Task: estimate the HSE06 on r2SCAN geometries result for an O atom (bonded to 2 In and 1 Zn; 2.51 Å from the defect) at interstitial H (charge -1; as H on metal; nearest metals In at 1.9 Å, Zn at 1.9 Å, In at 2.3 Å, Ga at 3.1 Å and In at 3.3 Å) in amorphous InGaZnO4 of low density (4.75 g/cm³) (remark: such values missed their lab check; a learned potential made the glass; usually not the lowest form at this charge; includes a lasting rearrangement of the glass).
Answer: ¹⁷O quadrupole coupling constant (C_Q) 4.01 MHz